Simulation summary

ilmenite-type NaNbO3 [No. 148] was studied in SevenNet-0 (machine-learned potential), where its energy per atom referenced to the R3c structure equals 0.500 meV/atom.